{"formula": "GdOBr", "sg": "P4/nmm", "xc": "HSE06", "calculated bandgap energy [eV]": 5.56}